Simulation summary

[r2SCAN+rVV10] BeBrCl (Ima2, orthorhombic) (remark: doubtful: it includes the strain energy of another functional's geometry): enthalpy of mixing ΔH_mix from the Ibam end members BeBr2 and BeCl2 = 2.713 meV atom⁻¹